Simulation summary

PBE0-D3(BJ) run on gaseous Zr(OMe)4(CO) finished: permanent dipole moment = 0.65 D, energy of the highest-lying occupied molecular orbital = -7.44 eV, computed HOMO/LUMO gap, ΔEH-L = 6.59 eV, zero-point energy (ZPE) = 449.1 kJ mol⁻¹, standard molar entropy at 298 K = 619 J/(mol K), harmonic frequency of the strongest IR band = 1214 cm⁻¹
scalar-relativistic r²SCAN run on an isolated pair of neutral Zn and Au atoms, lowest electronic state found, positive if the Au end is positive finished: electric dipole moment μ(r = 0.8 Å) = -0.24 D, electric dipole moment μ(r = 0.9 Å) = 0.30 D, electric dipole moment μ(r = 1 Å) = 0.63 D, electric dipole moment μ(r = 1.1 Å) = 0.58 D, electric dipole moment μ(r = 1.2 Å) = -0.03 D, electric dipole moment μ(r = 1.3 Å) = -0.10 D
scalar-relativistic r²SCAN run on helium–gallium neutral-atom pair in isolation, lowest state found, a positive value means Ga is the positive end of the dipole finished: electric dipole moment μ(r = 1.3 Å) = -2.23 D, electric dipole moment μ(r = 1.4 Å) = -1.98 D, electric dipole moment μ(r = 1.5 Å) = -1.74 D, electric dipole moment μ(r = 1.6 Å) = -1.50 D, electric dipole moment μ(r = 1.8 Å) = -1.09 D, electric dipole moment μ(r = 2 Å) = -0.76 D
PBE0-D3(BJ) run on gaseous [GaMe2Cl]2 finished: permanent dipole moment = 0.01 D, energy of the highest-lying occupied molecular orbital = -7.68 eV, computed HOMO/LUMO gap, ΔEH-L = 7.24 eV, zero-point energy (ZPE) = 387.3 kJ mol⁻¹, standard molar entropy at 298 K = 531 J/(mol K), harmonic frequency of the strongest IR band = 778 cm⁻¹
scalar-relativistic r²SCAN run on manganese–gold neutral-atom pair in isolation, lowest state found, a positive value means Au is the positive end of the dipole finished: electric dipole moment μ(r = 1.3 Å) = 1.13 D, electric dipole moment μ(r = 1.4 Å) = 0.30 D, electric dipole moment μ(r = 1.5 Å) = -0.03 D, electric dipole moment μ(r = 1.6 Å) = -0.08 D, electric dipole moment μ(r = 1.8 Å) = -0.48 D, electric dipole moment μ(r = 2 Å) = -0.95 D
ωB97M-V without VV10//ωB97X-D3(BJ) run on gaseous WCl5(C2H4), name: pentachloro(ethylene)tungsten finished: permanent dipole moment = 3.35 D
PBE0-D3(BJ) run on gaseous Ru(dmae)2, dmae: 2-dimethylaminoethoxo (remark: a ground state's spin is unsure) finished: permanent dipole moment = 0.05 D, energy of the highest-lying occupied molecular orbital = -4.50 eV, computed HOMO/LUMO gap, ΔEH-L = 3.33 eV, zero-point energy (ZPE) = 763.1 kJ mol⁻¹, standard molar entropy at 298 K = 511 J/(mol K), harmonic frequency of the strongest IR band = 3009 cm⁻¹
ωB97M-V without VV10//ωB97X-D3(BJ) run on gaseous GaMe(CF3), name: methyl(trifluoromethyl)gallium finished: permanent dipole moment = 2.98 D
scalar-relativistic r²SCAN run on sodium–strontium neutral-atom pair in isolation, lowest state found, a positive value means Sr is the positive end of the dipole finished: electric dipole moment μ(r = 0.2 Å) = 0.04 D, electric dipole moment μ(r = 0.25 Å) = 0.44 D, electric dipole moment μ(r = 0.3 Å) = 2.76 D, electric dipole moment μ(r = 0.35 Å) = 3.18 D, electric dipole moment μ(r = 0.4 Å) = 3.49 D, electric dipole moment μ(r = 0.45 Å) = 3.58 D
scalar-relativistic r²SCAN run on sodium–lead neutral-atom pair in isolation, lowest state found, a positive value means Pb is the positive end of the dipole finished: electric dipole moment μ(r = 1.2 Å) = -0.55 D, electric dipole moment μ(r = 1.3 Å) = -0.69 D, electric dipole moment μ(r = 1.4 Å) = -0.94 D, electric dipole moment μ(r = 1.5 Å) = -1.31 D, electric dipole moment μ(r = 1.6 Å) = -1.77 D, electric dipole moment μ(r = 1.8 Å) = -2.84 D
rev-vdW-DF2 run on gaseous ZnC7H16O, the monomer of Zn4(OCH2tBu)4(Et)4, from the crystal with space group P42/n, 2 formula units per primitive cell finished: permanent dipole moment = 1.66 D
ωB97M-V without VV10//ωB97X-D3(BJ) run on gaseous CH3, name: methyl radical finished: permanent dipole moment = 0.00 D
scalar-relativistic r²SCAN run on an isolated pair of neutral Pd and Ta atoms, lowest electronic state found, positive if the Ta end is positive finished: electric dipole moment μ(r = 1.5 Å) = 1.22 D, electric dipole moment μ(r = 1.6 Å) = 1.39 D, electric dipole moment μ(r = 1.8 Å) = 1.76 D, electric dipole moment μ(r = 2 Å) = 1.87 D, electric dipole moment μ(r = 2.2 Å) = 1.61 D
ωB97M-V without VV10//ωB97X-D3(BJ) run on gaseous SbCl3(NH3), name: amminetrichloroantimony finished: permanent dipole moment = 5.91 D
ωB97M-V without VV10//ωB97X-D3(BJ) run on gaseous InMe2(SiMe3), name: dimethyl(trimethylsilyl)indium finished: permanent dipole moment = 0.77 D
ωB97M-V without VV10//ωB97X-D3(BJ) run on gaseous GaH2Br, name: bromodihydridogallium finished: permanent dipole moment = 1.89 D